Calculated properties

CoMn2F6 (space group C2/m, no. 12) by r2SCAN+U → volumetric mass density 4.44 g/cm³, formation energy with respect to competing phases 25 meV per atom
K2Zr(PO4)2 (space group P-3m1, no. 164) by r2SCAN+rVV10 → volumetric mass density 2.75 g/cm³, E_coh per atom 5.73 eV/atom
ZnMn3O4 (space group P3m1) by r2SCAN+U → volumetric mass density 4.72 g/cm³, formation energy with respect to competing phases 12 meV per atom
Ca7Si2Sb2 (space group R-3m, no. 166) by r²SCAN → volumetric mass density 2.72 g/cm³, formation energy with respect to competing phases 38 meV per atom, E_coh per atom 3.47 eV/atom
cryolite-type sodium hexafluorochromate(III) by PBE → volumetric mass density 3.02 g/cm³, formation energy with respect to competing phases -38 meV per atom, E_coh per atom 4.21 eV/atom
strontium tellurite (space group P63mc, no. 186) by PBE → volumetric mass density 3.83 g/cm³, formation energy with respect to competing phases 59 meV per atom, E_coh per atom 4.56 eV/atom [experiment: SrTeO3 (phase not stated): density = 4.82 g/cm³]
BaSrTiGeO6 (space group R3m, no. 160) by r²SCAN → volumetric mass density 6.16 g/cm³, formation energy with respect to competing phases 55 meV per atom, E_coh per atom 5.86 eV/atom
barium metatantalate (space group P63/mcm, no. 193) by r²SCAN → volumetric mass density 7.03 g/cm³, formation energy with respect to competing phases 15 meV per atom, E_coh per atom 7.16 eV/atom [experiment: BaTa2O6 (hexagonal, P6/mmm): density = 7.65 g/cm³ (experimental density)]
ScCoAs (space group Pnma, no. 62) by r²SCAN → volumetric mass density 6.57 g/cm³, formation energy with respect to competing phases 133 meV per atom, E_coh per atom 4.80 eV/atom, Fermi-level density of states 0.19 per eV per atom
Pr5Fe2B6 (space group R-3m, no. 166), no spin by PBE → volumetric mass density 6.74 g/cm³, Fermi-level density of states 0.69 per eV per atom
RbK2NpO4 (space group Pmna) by r²SCAN → volumetric mass density 4.27 g/cm³, formation energy with respect to competing phases 71 meV per atom, E_coh per atom 4.64 eV/atom, Fermi-level density of states 0.13 per eV per atom
Sb2TeSe2 (space group P21/m, no. 11) by r2SCAN+rVV10 → volumetric mass density 5.78 g/cm³, E_coh per atom 2.92 eV/atom
Rb3Y4Sb3S12 (space group P-1, no. 2) by r2SCAN+rVV10 → volumetric mass density 3.78 g/cm³, formation energy with respect to competing phases 79 meV per atom, E_coh per atom 4.46 eV/atom
NaLiTa2S4 (space group Pnnm, no. 58) by r²SCAN → volumetric mass density 6.42 g/cm³, formation energy with respect to competing phases 19 meV per atom, E_coh per atom 5.19 eV/atom
YNiGa2 (space group Cmcm) by r²SCAN → volumetric mass density 6.96 g/cm³, formation energy with respect to competing phases 14 meV per atom, E_coh per atom 4.31 eV/atom, Fermi-level density of states 0.36 per eV per atom
Gd2Au2Sn (space group P42/mnm, no. 136) by r²SCAN → volumetric mass density 11.46 g/cm³, formation energy with respect to competing phases 36 meV per atom, E_coh per atom 4.49 eV/atom, Fermi-level density of states 0.44 per eV per atom
MnOF (space group Pna21, no. 33) by r2SCAN+U → volumetric mass density 4.70 g/cm³, formation energy with respect to competing phases 63 meV per atom, Fermi-level density of states 0.02 per eV per atom
Li2BeAl (space group F-43m, no. 216) by PBE → volumetric mass density 1.57 g/cm³, formation energy with respect to competing phases 95 meV per atom, E_coh per atom 2.63 eV/atom, Fermi-level density of states 0.25 per eV per atom
ThRhGa (space group P-62m, no. 189) by r²SCAN → volumetric mass density 11.02 g/cm³, formation energy with respect to competing phases -56 meV per atom, E_coh per atom 5.69 eV/atom, Fermi-level density of states 0.59 per eV per atom
Li5EuGe2 (space group R-3m, no. 166) by r2SCAN+rVV10 → volumetric mass density 3.51 g/cm³, formation energy with respect to competing phases 43 meV per atom, E_coh per atom 2.73 eV/atom, Fermi-level density of states 0.53 per eV per atom
CsLi3Hg2S4 (space group I-4m2, no. 119) by r2SCAN+rVV10 → volumetric mass density 5.04 g/cm³, formation energy with respect to competing phases 39 meV per atom, E_coh per atom 2.95 eV/atom
Cs2NiAs2 (space group Ibam) by r²SCAN → volumetric mass density 4.54 g/cm³, formation energy with respect to competing phases 173 meV per atom, E_coh per atom 2.72 eV/atom, Fermi-level density of states 0.76 per eV per atom
Ir5Pt4Pb (space group P4/mmm, no. 123) by PBE → volumetric mass density 20.42 g/cm³, formation energy with respect to competing phases 71 meV per atom, E_coh per atom 6.15 eV/atom, Fermi-level density of states 0.82 per eV per atom
AgTaCl7 (space group P-1, no. 2) by r2SCAN+rVV10 → volumetric mass density 3.65 g/cm³, formation energy with respect to competing phases 23 meV per atom, E_coh per atom 3.57 eV/atom